DFT results

Calculations on GaBiSe in P2<sub>1</sub>/m with LDA yield a CBM effective mass of 0.18 m_0.
Calculations on ScAlO<sub>3</sub> in R-3 with PBEsol yield a CBM effective mass of 2.51 m_0.
Calculations on Cd2HgSe2S in Cm with r2SCAN yield a CBM effective mass of 0.06 m_0.
Calculations on Pb<sub>3</sub>MgS<sub>4</sub> in Amm2 with LDA yield a CBM effective mass of 0.16 m_0.
Calculations on Na<sub>2</sub>CuGaF<sub>6</sub> in C2/m with r2SCAN+D4 yield a CBM effective mass of 0.76 m_0.
Calculations on Na<sub>2</sub>RbPS<sub>4</sub> in I-42m with SG4 yield a CBM effective mass of 0.74 m_0.
Calculations on Cd<sub>4</sub>ZnSe<sub>2</sub>Te<sub>3</sub> in Imm2 with AM05 yield a CBM effective mass of 0.06 m_0.
Calculations on Cu3K2P2Rb in R-3m with r2SCAN+D4 (remark: doubtful) yield a CBM effective mass of 0.40 m_0.
With LMBJ, we obtain for NbRhGe in F-43m a CBM effective mass of 0.20 m_0.
With r2SCAN, we obtain for Y<sub>2</sub>BiSbO<sub>8</sub> in Cmmm a CBM effective mass of 0.32 m_0.
Calculations on Mg<sub>4</sub>Cd<sub>2</sub>Te<sub>5</sub>Se in P1 with r2SCAN yield a CBM effective mass of 0.18 m_0.
With BEEF-vdW, we obtain for MgSnS<sub>2</sub> in P3m1 a CBM effective mass of 0.37 m_0.
Calculations on KHfF<sub>5</sub> in Immm with LDA (remark: doubtful) yield a CBM effective mass of 2.23 m_0.
Calculations on Ca<sub>2</sub>BiSbO<sub>6</sub> in R-3 with mBJ yield a CBM effective mass of 0.57 m_0.
With PBEsol, we obtain for MgZnGeO<sub>4</sub> in Imma a CBM effective mass of 0.27 m_0.
Calculations on In<sub>3</sub>GaSb<sub>4</sub> in Pmm2 with mTASK (remark: doubtful: the gap is so narrow that the bands may be inverted) yield a CBM effective mass of 0.02 m_0.
Calculations on RbMg<sub>4</sub>As<sub>3</sub> in P4/mmm with r2SCAN+D4 yield a CBM effective mass of 0.38 m_0.
With r2SCAN, we obtain for RbNaBr<sub>2</sub> in P4/nmm a CBM effective mass of 0.39 m_0.
Calculations on Ba3Ga4O9 in R-3m with SCAN+rVV10 yield a CBM effective mass of 0.25 m_0.
Calculations on In<sub>2</sub>PSb in Pmc2<sub>1</sub> with MVS yield a CBM effective mass of 0.13 m_0.
With PBEsol, we obtain for In3GaTeSe3 in Pm (remark: doubtful: it relaxed to a cell whose proportions differ from the given one's by over 8%) a CBM effective mass of 0.24 m_0.
With HSE12, we obtain for HgCd<sub>3</sub>STe<sub>3</sub> in P3m1 a CBM effective mass of 0.10 m_0.
With SCAN+rVV10, we obtain for Ag<sub>4</sub>TeSe in P4mm a CBM effective mass of 0.19 m_0.
Calculations on Ag2TaAsO6 in P-1 with AM05 yield a CBM effective mass of 0.58 m_0.